At the HSE06 level, Ti3RhCo5Ir3 [P2/m] shows a volume of 12.4 Å³/atom.
According to HSE06, a neutral Cᵢ center in Sc₈CS₄ [R3̄m] (26-atom cell) has a density of states within about 0.4 eV of the Fermi level of 0.356 states/eV per atom.
According to HSE06, a (110)-oriented surface of Mo₃Nb₂Ta [P4/mmm] (6.8 Å film) (remark: doubtful: it includes the strain energy of another functional's geometry) has a surface energy of 3.05 J/m2.
According to HSE06, an Au_Ag center (site 2 of 2) in Ag₂ScNaCl₆ [R3] (1 in 8) has a lattice constant a of 6.828 Å, a lattice constant c of 18.38 Å, a mean distance from the doped site to its 6 nearest neighbours of 3.124 Å and a change in volume per atom of 0.481 %.
According to BEEF-vdW, a neutral Vac_Sn center (next to 4 Au and 2 Cu) in Sn₆InCu₃Au₂ [Cm] (36-atom cell, from the pure elements) (remark: doubtful: it includes the strain energy of another functional's geometry) has a defect formation energy of 0.67 eV.
According to PBEsol, a (100)-oriented surface of PtCo₂ [C2/m] (3.9 Å film) has a surface energy of 2.58 J/m2.
At the rVV10 level, Sb substituting for Te in PuNTe [P4/nmm] (25% Sb) shows a lattice constant a of 4.004 Å, a mean distance from the doped site to its 18 nearest neighbours of 3.676 Å and a change in volume per atom of 0.662 %.
According to optB88-vdW, WTa₂N₃ [P3] has a density of states within about 0.4 eV of the Fermi level of 0.394 states/eV per atom.
At the PBEsol+DMFT level, RuPbO₃ [P6₃mc] shows a largest lasting moment of a d shell in the paramagnet of 0.844 μB, a largest instantaneous moment of a d shell of 1.706 μB and a mass enhancement of the quasiparticles of 1.971.
At the HSE06 level, a (110)-oriented surface of AgZrHf [P4/mmm] (4.5 Å film) shows a density of states within about 0.2 eV of the Fermi level of 0.943 states/eV per atom.
According to r²SCAN, a neutral C interstitial in TiNb2Ru4Al [R-3m] (32-atom cell) has a density of states within about 0.4 eV of the Fermi level of 0.356 states/eV per atom.
At the PBEsol level, a (010)-oriented surface of Al₄La₃Ge₂ [C2/m] (4.3 Å film) shows a work function of 3.13 eV.
According to PET-OMAD-S+D3(BJ) (machine-learned potential), a neutral Tl vacancy (site 1 of 2) in RbTlBr3 [R-3] (40-atom cell, from the pure elements) has a defect formation energy of 1.30 eV.
At the r²SCAN level, a neutral Vac_La center in Co₂LaB₂ [I4/mmm] (25-atom cell, from the pure elements) shows a defect formation energy of 3.64 eV.
According to MS-PBEl, GaIn₃Mg₄Ba₂ [C222] has a density of states within about 0.4 eV of the Fermi level of 0.613 states/eV per atom.
According to HISS+SOC, ZnKAs [P6̄m2] has a calculated widest gap near the Fermi level of 1.313 eV and a calculated gap between filled and empty levels of 1.313 eV.
According to SevenNet-0 (machine-learned potential), CuFe₂Hf₃ [P4/mmm] has an elastic constant C44 of 7.94 GPa, a Poisson's ratio (Hill average) of 0.454, a longitudinal speed of sound in a polycrystal of 3.635 km/s, a transverse speed of sound in a polycrystal of 1.055 km/s and an elastic Debye temperature of 141.8 K.
At the r²SCAN level, CuIr₂Zr₃ [Cmmm] shows a volume of 17.6 Å³/atom.
At the r²SCAN level, a (010)-oriented surface of BiSb₃Se₆ [P2₁/m] (8.0 Å film) shows a surface energy of 0.16 J/m2.
At the MS2 level, BiNb₆Sb [Pm3̄] shows a density of states within about 0.4 eV of the Fermi level of 0.638 states/eV per atom.
At the r²SCAN level, a (110)-oriented surface of AlY₈ [I4/mmm] (7.4 Å film) shows a surface energy of 1.05 J/m2.
According to r²SCAN, Pd₂NbTiSi₂ [Pmn2₁] has a lattice constant a of 3.768 Å, a lattice constant b of 6.400 Å and a lattice constant c of 7.410 Å.
At the N12-SX level, an atomically thin sheet of Re₂S₃Se [P1̄] (1 layer) shows an ionization energy of 6.05 eV.
At the PBEsol level, a neutral Vac_U center in UOTe [P4/nmm] (24-atom cell) shows a net spin moment of the cell of 10.25 μB and a largest spin moment on one atom of 1.315 μB.
At the GFN1-xTB (tight binding) level, Ga₈P₆AsSb [Amm2] shows a shear modulus (Hill average) of 34.53 GPa, a Young's modulus (Hill average) of 88.11 GPa, a Poisson's ratio (Hill average) of 0.276 and a Vickers hardness (empirical estimate) of 5.214 GPa.
According to r2SCAN+SOC, a (110)-oriented surface of AuPt₂Hf [P4/mmm] (7.3 Å film) has a work function of 4.85 eV.
According to HSE06, the (010) surface of TlF [Pmmn] (13.3 Å film) has an ionization energy of 6.20 eV.
According to r²SCAN, Fe5Pt3PdNi [P4mm] has a net moment of 1.78 μB/atom.
According to MACE-MPA-0 (machine-learned potential), ZnMgSr [P4/nmm] has a bulk modulus of 27 GPa.
According to r2SCAN+SOC, Ag₇Au₃ [C2/m] has a density of states within about 0.2 eV of the Fermi level of 0.270 states/eV per atom.
At the PBEsol level, Co₄P₄TeSe₃ [Pc] shows an energy of formation of -0.52 eV/atom.
At the HSE12s level, a (001)-oriented surface of pyrite-type SnN₂ (7.6 Å film) shows an electron affinity of 3.45 eV.